Simulation summary

formula; space group; case; method; remark; computed band gap [eV]
monoclinic Ti2SnS6; C2/m; -; HSE06; -; 1.16
rhombohedral CaCsN3O6; R3; -; r2SCAN0+SOC; -; 5.84
CsGeSbI6; P312; at 2 GPa; MGGAC; -; 2.70
trigonal MoHfW2S8; P3m1; -; GFN1-xTB (tight binding); doubtful: it relaxed to a cell whose proportions differ from the given one's by over 8%; 0.19